Computed values

r²SCAN+SOC predicts that a (1 1 0)-oriented Cu4 Pt1 surface (space group I4/mmm, no. 139) (7.7 Å film) (remark: doubtful: it includes the strain energy of another functional's geometry) has a surface energy of 1.82 J/m^2.
DFT (PBEsol) predicts that F5 Rb2 Ti1 (space group Immm, no. 71) has a polycrystalline longitudinal sound velocity of 4.048 km/s, an aggregate shear-wave velocity V_S of 2.043 km/s and an elastic-constant Debye temperature T_D of 258.0 K.